formula & symmetry & method & result \\
\hline
C₆H₆CoNO₃P & P1̄ & HSE & calculated lowest direct bandgap 4.05 eV \\
Nb₃C₂ & Fddd & r²SCAN & Im ε_inter at ħω = 3 eV 15; Im ε_inter at ħω = 5 eV 12 \\
LaPt₃P & I4mm & r²SCAN & small-sphere absorption in water over the 400–700 nm range 15 μm²/μm³; small-sphere absorption in water over the 700–1350 nm range 5.9 μm²/μm³ \\
Cs₂LiMnS₄ & Fddd & r2SCAN+rVV10 & V/N 29.0 A^3/atom \\